Simulation summary

When Mn on the Sn site (Mn$_{Sn}$) in α-PbO2-type SnO$_{2}$ (Pbcn) (12.5% Mn doping) is calculated with PBEsol+DMFT, the largest long-lived d-shell local moment in the paramagnetic state is 3.009 μ_B and the largest instantaneous d-shell magnetic moment is 3.202 μ_B.